Computed values

We ran r2SCAN+rVV10 on the reaction O-H* + O-Ti(OEt)3* → (O)2Ti(OEt)2* + EtOH (later ligand exchange; following O-H* + Ti(OEt)4 → O-Ti(OEt)3* + EtOH; the grafted Ti is bonded to one O and one OH of the surface) on hydroxylated anatase TiO2(001), with 4.7 terminal OH per nm² (1.28 nm² cell) and found that its TS distance between the H and O atoms that become bonded is 1.26 Å, its R(O-H) in the transition-state geometry, bond broken is 1.15 Å, its TS bond length of the shorter of the two Ti–O bonds that are cleaved is 2.08 Å, its TS bond length of the longer of the two Ti–O bonds that are cleaved is 3.70 Å and its lower bound on the imaginary vibrational wavenumber of the transition state is 536 1/cm.